DFT results

Rh-site Au (site 1 of 3) in Y2Rh4AlGe3 (space group P-4m2, tetragonal) (25% Au) was studied in LDA, where its mean density of states in a window of roughly ±0.4 eV centred on E_F equals 0.603 states/eV per atom.

A neutral missing Nb atom (site 1 of 3) in Ta5Nb3C4 (space group Cm, monoclinic) (36-atom cell) was studied in r²SCAN, where its mean density of states in a window of roughly ±0.4 eV centred on E_F equals 0.369 states/eV per atom.

Pd2Sn4Sb (space group R-3m) was studied in r²SCAN, where its mean density of states in a window of roughly ±0.4 eV centred on E_F equals 0.425 states/eV per atom.

Sc4SbTe3 (space group Pmm2, orthorhombic) was studied in HSE06, where its mean density of states in a window of roughly ±0.4 eV centred on E_F equals 0.430 states/eV per atom.

Within MS0, a neutral Sn vacancy in Hf6RhSn2 (space group P-62m) (27-atom cell) is found to have a mean density of states in a window of roughly ±0.4 eV centred on E_F of 0.877 states/eV per atom.

Within HSE06, a neutral Ga-on-Se antisite in Cr2GaSe4 (space group Fd-3m) (28-atom cell) is found to have a mean density of states in a window of roughly ±0.4 eV centred on E_F of 0.200 states/eV per atom, a spin polarization ratio near the Fermi energy of 63.75 %, a total spin magnetic moment of the cell of 28.48 μB and a largest local magnetic moment (spin contribution) of 3.531 μB.

S substituting for P (site 2 of 2) in La4P3F (space group Cmmm) (1 in 12) was studied in PBEsol, where its mean density of states in a window of roughly ±0.4 eV centred on E_F equals 0.430 states/eV per atom.

Within optB88-vdW, Au-site Ga (7-fold site) in Au4Sn2Sb (space group P21/m, monoclinic) (1 in 16) is found to have a mean density of states in a window of roughly ±0.4 eV centred on E_F of 0.444 states/eV per atom.